Simulation summary

B2 AgSc in Pm-3m, averaged over orientations, single crystal with fully diffuse surfaces by r²SCAN + SOC + a Boltzmann size-effect model (remark: not checked against measurements; its bulk resistivity comes from a calculation that missed its lab check) → electrical resistivity at T = 295 K for a square cross-section interconnect line with 5 nm width 40.3 uOhm cm, electrical resistivity at T = 295 K for a square cross-section interconnect line with 10 nm width 29.6 uOhm cm, electrical resistivity at T = 295 K for a square cross-section interconnect line with 20 nm width 24.6 uOhm cm, electrical resistivity at T = 295 K for a square cross-section interconnect line with 50 nm width 21.8 uOhm cm
delta-AuSn in P63/mmc, (10-11) top surface, current along [-12-10], single crystal with fully diffuse surfaces by r²SCAN + a Boltzmann size-effect model (remark: not checked against measurements; its bulk resistivity comes from a calculation that missed its lab check) → electrical resistivity at T = 295 K for a square cross-section interconnect line with 5 nm width 33.8 uOhm cm, electrical resistivity at T = 295 K for a square cross-section interconnect line with 10 nm width 22.0 uOhm cm, electrical resistivity at T = 295 K for a square cross-section interconnect line with 20 nm width 16.2 uOhm cm
Pt2Al3 in P-3m1, (10-10) top surface, current along [-12-10], single crystal with fully diffuse surfaces by r²SCAN + a Boltzmann size-effect model (remark: not checked against measurements; its bulk resistivity comes from a calculation that missed its lab check) → electrical resistivity at T = 295 K for a square cross-section interconnect line with 5 nm width 28.6 uOhm cm, electrical resistivity at T = 295 K for a square cross-section interconnect line with 10 nm width 17.2 uOhm cm, electrical resistivity at T = 295 K for a square cross-section interconnect line with 20 nm width 11.2 uOhm cm
tetragonal Au2Y in I4/mmm, (101) top surface, current along [010], single crystal with fully diffuse surfaces by r²SCAN + a Boltzmann size-effect model (remark: not checked against measurements; its bulk resistivity comes from a calculation that missed its lab check) → electrical resistivity at T = 295 K for a square cross-section interconnect line with 5 nm width 40.8 uOhm cm, electrical resistivity at T = 295 K for a square cross-section interconnect line with 10 nm width 26.6 uOhm cm, electrical resistivity at T = 295 K for a square cross-section interconnect line with 20 nm width 19.2 uOhm cm
Ni2Si in Pnma, (100) top surface, current along [010], single crystal with fully diffuse surfaces by r²SCAN + a Boltzmann size-effect model (remark: not checked against measurements; its bulk resistivity comes from a calculation that missed its lab check) → electrical resistivity at T = 295 K for a square cross-section interconnect line with 5 nm width 38.8 uOhm cm, electrical resistivity at T = 295 K for a square cross-section interconnect line with 10 nm width 27.5 uOhm cm, electrical resistivity at T = 295 K for a square cross-section interconnect line with 20 nm width 21.8 uOhm cm
TiPt8 in I4/mmm, (101) top surface, current along [11-1], single crystal with fully diffuse surfaces by r²SCAN + a Boltzmann size-effect model (remark: not checked against measurements; its bulk resistivity comes from a calculation that missed its lab check) → electrical resistivity at T = 295 K for a square cross-section interconnect line with 5 nm width 30.3 uOhm cm, electrical resistivity at T = 295 K for a square cross-section interconnect line with 10 nm width 21.5 uOhm cm, electrical resistivity at T = 295 K for a square cross-section interconnect line with 20 nm width 16.9 uOhm cm
NaTl-type ZnLi in Fd-3m, (111) top surface, current along [10-1], single crystal with fully diffuse surfaces by r²SCAN + a Boltzmann size-effect model (remark: not checked against measurements; its bulk resistivity comes from a calculation that missed its lab check) → electrical resistivity at T = 295 K for a square cross-section interconnect line with 5 nm width 24.9 uOhm cm, electrical resistivity at T = 295 K for a square cross-section interconnect line with 10 nm width 15.8 uOhm cm, electrical resistivity at T = 295 K for a square cross-section interconnect line with 20 nm width 11.3 uOhm cm
hcp Re in P63/mmc, (11-20) top surface, current in that plane and perpendicular to [0001], single crystal with fully diffuse surfaces by PBEsol + a Boltzmann size-effect model (remark: not checked against measurements; the lattice has imaginary phonons at 295 K in one or more functionals) → electrical resistivity at T = 295 K for a square cross-section interconnect line with 5 nm width 29.1 uOhm cm, electrical resistivity at T = 295 K for a square cross-section interconnect line with 10 nm width 21.4 uOhm cm, electrical resistivity at T = 295 K for a square cross-section interconnect line with 20 nm width 17.6 uOhm cm
hexagonal Ni3SrGe2 in P63/mmc, (10-11) top surface, current along [-12-10], single crystal with fully diffuse surfaces by r²SCAN + a Boltzmann size-effect model (remark: not checked against measurements; its bulk resistivity comes from a calculation that missed its lab check) → electrical resistivity at T = 295 K for a square cross-section interconnect line with 5 nm width 21.8 uOhm cm, electrical resistivity at T = 295 K for a square cross-section interconnect line with 10 nm width 15.1 uOhm cm, electrical resistivity at T = 295 K for a square cross-section interconnect line with 20 nm width 11.6 uOhm cm
CsCl-type AuMg, (111) top surface, current along [10-1], single crystal with fully diffuse surfaces by r²SCAN + a Boltzmann size-effect model (remark: not checked against measurements; its bulk resistivity comes from a calculation that missed its lab check) → electrical resistivity at T = 295 K for a square cross-section interconnect line with 5 nm width 26.0 uOhm cm, electrical resistivity at T = 295 K for a square cross-section interconnect line with 10 nm width 15.5 uOhm cm, electrical resistivity at T = 295 K for a square cross-section interconnect line with 20 nm width 10.4 uOhm cm
hexagonal BiPd in P63/mmc, (11-20) top surface, current in that plane and perpendicular to [0001], single crystal with fully diffuse surfaces by r²SCAN + a Boltzmann size-effect model (remark: not checked against measurements; its bulk resistivity comes from a calculation that missed its lab check) → electrical resistivity at T = 295 K for a square cross-section interconnect line with 5 nm width 31.8 uOhm cm, electrical resistivity at T = 295 K for a square cross-section interconnect line with 10 nm width 21.1 uOhm cm, electrical resistivity at T = 295 K for a square cross-section interconnect line with 20 nm width 15.6 uOhm cm
ScNi2Si2 in I4/mmm, (101) top surface, current in that plane and perpendicular to [010], single crystal with fully diffuse surfaces by r²SCAN + a Boltzmann size-effect model (remark: not checked against measurements; its bulk resistivity comes from a calculation that missed its lab check) → electrical resistivity at T = 295 K for a square cross-section interconnect line with 5 nm width 24.5 uOhm cm, electrical resistivity at T = 295 K for a square cross-section interconnect line with 10 nm width 18.3 uOhm cm, electrical resistivity at T = 295 K for a square cross-section interconnect line with 20 nm width 15.2 uOhm cm
MgNiGe in Pnma, (001) top surface, current along [010], single crystal with fully diffuse surfaces by r²SCAN + a Boltzmann size-effect model (remark: not checked against measurements; its bulk resistivity comes from a calculation that missed its lab check) → electrical resistivity at T = 295 K for a square cross-section interconnect line with 5 nm width 30.3 uOhm cm, electrical resistivity at T = 295 K for a square cross-section interconnect line with 10 nm width 21.4 uOhm cm, electrical resistivity at T = 295 K for a square cross-section interconnect line with 20 nm width 16.9 uOhm cm
CrB-type CaSi, (001) top surface, current along [100], single crystal with fully diffuse surfaces by r²SCAN + a Boltzmann size-effect model (remark: not checked against measurements; its bulk resistivity comes from a calculation that missed its lab check) → electrical resistivity at T = 295 K for a square cross-section interconnect line with 5 nm width 91.2 uOhm cm, electrical resistivity at T = 295 K for a square cross-section interconnect line with 10 nm width 65.4 uOhm cm, electrical resistivity at T = 295 K for a square cross-section interconnect line with 20 nm width 52.1 uOhm cm
V3B4 in Immm, (001) top surface, current in that plane and perpendicular to [100], single crystal with fully diffuse surfaces by r²SCAN + a Boltzmann size-effect model (remark: not checked against measurements; its bulk resistivity comes from a calculation that missed its lab check) → electrical resistivity at T = 295 K for a square cross-section interconnect line with 5 nm width 32.3 uOhm cm, electrical resistivity at T = 295 K for a square cross-section interconnect line with 10 nm width 21.7 uOhm cm, electrical resistivity at T = 295 K for a square cross-section interconnect line with 20 nm width 16.2 uOhm cm
Ti3SiC2 in P63/mmc, averaged over orientations, single crystal with fully diffuse surfaces by RPBE + a Boltzmann size-effect model (remark: not checked against measurements; its bulk resistivity comes from a calculation that missed its lab check) → electrical resistivity at T = 295 K for a square cross-section interconnect line with 5 nm width 51.4 uOhm cm, electrical resistivity at T = 295 K for a square cross-section interconnect line with 10 nm width 35.0 uOhm cm, electrical resistivity at T = 295 K for a square cross-section interconnect line with 20 nm width 26.8 uOhm cm, electrical resistivity at T = 295 K for a square cross-section interconnect line with 50 nm width 22.1 uOhm cm